First-principles data

## the reaction ring-C5* → CCCCC* on Rh(211), ring-C5: a ring of bare carbon atoms
harmonic transition-state theory on rev-vdW-DF2 results
remark: this method missed its lab check on barriers; the surface itself rearranges
log10 of the forward rate constant in s⁻¹ at 200 °C: 8.5
log10 of the forward rate constant in s⁻¹ at 300 °C: 9.3
log10 of the forward rate constant in s⁻¹ at 400 °C: 10.0

## the reaction AlH(Me-amd)* → AlH* + Me-amd* on Al/Rh-terminated RhAl(110), Me-amd: N,N'-dimethylacetamidinate
harmonic transition-state theory on optB88-vdW//rev-vdW-DF2 results
remark: the same calculation in rev-vdW-DF2 missed its lab check on barriers; a much lower path may exist; DFT didn't follow the whole path
log10 of the forward rate constant in s⁻¹ at 200 °C: -11.0
log10 of the forward rate constant in s⁻¹ at 300 °C: -7.3
log10 of the forward rate constant in s⁻¹ at 400 °C: -4.7
base-10 logarithm of the per-site reverse rate constant in s⁻¹ at 300 °C and unit coverages: 2.5

## the reaction MoO2Cl2* + BH2* → MoO2Cl* + BH2Cl* on Mo(111)
harmonic transition-state theory on optB88-vdW//rev-vdW-DF2 results
remark: the same calculation in rev-vdW-DF2 missed its lab check on barriers; the saddle has no imaginary mode on a rigid slab; the barrier may be too low, as DFT didn't follow the whole path; the saddle is mainly another motion than the bond's breaking
log10 of the site-normalized forward rate constant in s⁻¹ at unit coverages, 200 °C: -3.6
log10 of the site-normalized forward rate constant in s⁻¹ at unit coverages, 300 °C: -0.6
log10 of the site-normalized forward rate constant in s⁻¹ at unit coverages, 400 °C: 1.5
base-10 logarithm of the per-site reverse rate constant in s⁻¹ at 300 °C and unit coverages: 2.6

## CH3C(C)C(CH)(CH3)O(ads) → CH3C(C)C(C)(CH3)O(ads) + H(ads) on the Ru(0001) surface
harmonic transition-state theory on r2SCAN+rVV10//rev-vdW-DF2 results
remark: the same calculation in rev-vdW-DF2 missed its lab check on barriers
log10 of the forward rate constant in s⁻¹ at 200 °C: 11.7
log10 of the forward rate constant in s⁻¹ at 300 °C: 12.0
log10 of the forward rate constant in s⁻¹ at 400 °C: 12.2
base-10 logarithm of the per-site reverse rate constant in s⁻¹ at 300 °C and unit coverages: 7.1